DFT results

clean GaAs(110), reaction Al (adatom) + Ga (top layer) → Al (top layer) + Ga (adatom) (an adatom's exchange into the top layer), 1.35 nm² cell by rev-vdW-DF2//r2SCAN+rVV10 (remark: not checked against measurements) → forward activation energy 0.78 eV, ΔE‡_rev (referenced to an intermediate) 1.37 eV
H⁻ formation from gaseous GaH(NH2) by electron-induced ion-pair dissociation, leaving Ga(NH2)⁺ by B2GP-PLYP-D3(BJ)//ωB97X-D3(BJ) (remark: not checked against measurements) → thermochemical threshold at 0 K 9.25 eV